r2SCAN gives O-doped GaP (F-43m, 3.9×10²⁰ cm⁻³, 1.56% of P sites substituted) (periodically doped with neutral impurities, r2SCAN cell parameters from before doping) (remark: not checked against measurements) a mean linear lattice strain if the cell were freed of -0.198 %, a linear lattice strain per dopant density of -5.13 Å³ and a theoretical change in the band gap from the dopants' lattice strain alone of -0.010 eV.
r2SCAN gives AlAs (F-43m) with 6.25% of the Al atoms replaced by Zn (1.4×10²¹ cm⁻³) (periodically doped with neutral impurities, r2SCAN cell parameters from before doping) (remark: not checked against measurements) a mean linear lattice strain if the cell were freed of -0.029 %, a linear lattice strain per dopant density of -0.21 Å³ and a theoretical change in the band gap from the dopants' lattice strain alone of -0.001 eV.
r2SCAN+rVV10 gives 2H-MoS2 (space group P63/mmc) with Se replacing 1% of the S atoms (3.7×10²⁰ cm⁻³) (bulk layered structure, superlattice of neutral dopant atoms, dopant-free r2SCAN+rVV10 cell parameters) (remark: not checked against measurements) a mean linear lattice strain if the cell were freed of 0.054 %, a lattice strain along c if the cell were freed of 0.086 %, a lattice strain perpendicular to c if the cell were freed of 0.038 %, a linear lattice strain per dopant density of 1.47 Å³ and a theoretical change in the band gap from the dopants' lattice strain alone of 0.004 eV.
r2SCAN gives P-doped GaAs (F-43m, 6.9×10²⁰ cm⁻³, 3.12% of As sites substituted) (periodically doped with neutral impurities, r2SCAN cell parameters from before doping) a mean linear lattice strain if the cell were freed of -0.124 % and a linear lattice strain per dopant density of -1.80 Å³.
r2SCAN predicts that Ga-doped InSb (F-43m, 4.5×10²⁰ cm⁻³, 3.12% of In sites substituted) (periodic neutral dopants, pristine r2SCAN+rVV10 cell) (remark: not checked against measurements) has a mean linear lattice strain if the cell were freed of -0.200 %, a linear lattice strain per dopant density of -4.43 Å³ and a theoretical change in the band gap from the dopants' lattice strain alone of 0.036 eV.